Calculated properties

At the r2SCAN+rVV10 level, CsEuMgF6 (Imma) (remark: the magnetic order is undecided) shows a magnetic moment of 0.67 μB per atom.
According to r2SCAN+rVV10, NiP2Se7 (C2/m) has a maximum local magnetic moment of 1.32 μB, a μ_0M of 0.00 T and an energy gain of the FM state over the most stable alternative spin configuration of -57 meV per magnetic atom.
At the r2SCAN+rVV10 level, Hf2S5 (P42/nmc) shows a density of 7.21 g/cm3, an energy above the convex hull of competing phases of 291 meV/atom, a cohesive energy E_c of 5.39 eV/atom and a density of states at the Fermi level of 0.11 per eV per atom.
According to r2SCAN, the ThCo (001) surface (I4_1/amd) (spin-restricted) has a surface energy γ of 0.96 J/m^2.